First-principles data

Formula & Space group & Case & Functional & Volume [Å³/atom] \\
\hline
BaLiCuSi & R3m & - & PET-MAD-S 1.6 (machine-learned potential) & 22.2 \\
TiMoPtAl$_5$ & Pmm2 & - & HSE06 & 15.1 \\
SrFeCoP$_2$ & I-4m2 & - & rMS-RPBEl & 16.5 \\
ordered AlP$_{0.75}$Sb$_{0.25}$ & Amm2 & - & PET-OMAD-S (machine-learned potential) & 22.4 \\
Cu$_5$ZnSe & P4/mmm & - & AM05 & 13.4 \\
CuIr$_3$ & Cmmm & ε_[100] = +1.2%, uniaxial & r²SCAN & 13.9 \\
Pb2Se3S & Fmm2 & - & BEEF-vdW & 27.7 \\
ordered Sr$_{0.5}$Ca$_{0.5}$Te & R-3m & - & optB88-vdW & 34.9 \\